First-principles data

Crystal & Symmetry & Method & Remark & Result \\
\hline
Ti₄CN₃ & P3̄m1, no. 164 & GGA-PBEsol & - & near-Fermi-level density of states (DOS, window half-width ≈ 0.2 eV) 0.271 states/eV per atom \\
CuNi₃ & Pm3̄m, no. 221 & GGA-PBE & doubtful & near-Fermi-level density of states (DOS, window half-width ≈ 0.2 eV) 1.213 states/eV per atom; Fermi velocity averaged over the Fermi surface 2.630 10⁵ m/s; spin polarization near E_F -64.51 % \\